DFT results

Task: estimate the GGA-PBE result for GeNiPdSi (Pm, no. 6) (remark: doubtful: it includes the strain energy of another functional's geometry).
Answer: E_form -0.4 eV atom⁻¹

Q: What does GGA-PBEsol give for GeO8Si2Sn (Immm, no. 71) (+2% uniaxial deformation along [100])?
A: The effective mass of electrons is 0.29 m_0.

Task: estimate the PET-MAD-S 1.6 (machine-learned potential) result for Br2KPTi (P-6m2, no. 187).
Answer: E_form -1.3 eV atom⁻¹

Q: What does PET-OMat-S (machine-learned potential) give for AuInPdZr (P4mm, no. 99)?
A: The single-crystal elastic constant C44 is 11.71 GPa, the polycrystalline Poisson's ratio ν (Hill average) is 0.389, the polycrystalline longitudinal sound velocity is 3.309 km s⁻¹, the polycrystalline shear wave velocity is 1.409 km s⁻¹ and the Debye temperature (elastic) is 175.2 K.

Q: What does PET-OMat-S (machine-learned potential) give for NiRuSi2Ti2 (P21/m, no. 11)?
A: The K_0 is 175 GPa.

Task: estimate the GGA-PBEsol result for AuPdSn8 (C222, no. 21) ((001)-plane biaxial strain: -1%).
Answer: DOS near E_F (about ±0.2 eV) 0.398 states/eV per atom

Task: estimate the GLLB-SC result for BN2Sc (P3m1, no. 156) (5 GPa).
Answer: calculated lowest direct band-gap energy E_dir 4.062 eV

Task: estimate the PET-OMat-S (machine-learned potential) result for Ru3Ta (Pm-3m, no. 221) (+1.5% uniaxial deformation along [110]).
Answer: E_strain 2.994 meV/atom and σ (uniaxial, tension positive) 4.230 GPa

Task: estimate the GW (G0W0 from PBE) result for tausonite (O3SrTi) (under uniaxial strain of +3% in the [111] direction, other dimensions fixed).
Answer: calculated lowest direct band-gap energy E_dir 3.369 eV
As measured, unstrained O3SrTi (cubic perovskite, Pm-3m) has a smallest direct gap of 3.75 eV (Γ-Γ).

Task: estimate the PET-OMat-S (machine-learned potential) result for GeHf4Si3 (P2/m, no. 10).
Answer: softest optical mode frequency at q = 0 (negative if unstable) -77.09 cm^-1

Task: estimate the HSE result for Br3I3La2 (P-6, no. 174).
Answer: calculated lowest direct band-gap energy E_dir 3.700 eV

Task: estimate the PBE0 result for CdCl2F2Na2 (P4/mmm, no. 123).
Answer: calculated E_gap 5.2 eV

Task: estimate the GGA-PBEsol result for CaO8Sn4 (R-3m, no. 166).
Answer: theoretical density 5.038 g/cc, mean distance to the closest neighbouring atom 2.163 Å, unit-cell parameter a 6.548 Å, lattice constant c 17.12 Å and mean distance d_avg of the 6 nearest atoms from the Sn site 2.194 Å

Task: estimate the MACE-MPA-0+D3(BJ) (machine-learned potential) result for Hf2SSe3 (P3m1, no. 156) ((0001)-plane biaxial strain: +2%) (remark: without LO-TO splitting).
Answer: highest phonon wavenumber at q = 0 (without LO–TO splitting) 287 cm^-1

Q: What does rigid-ion Morse (force field) give for BaO6SrZr2 (P4/mmm, no. 123) (under uniaxial strain of +1.5% in the [100] direction, other dimensions fixed)?
A: The E_strain is 3.707 meV/atom and the σ (uniaxial, tension positive) is 5.258 GPa.

Task: estimate the PBE+D3 result for trigonal Se (P3221, no. 154).
Answer: relative energy E_rel (reference: C2/m structure) -102.3 meV/atom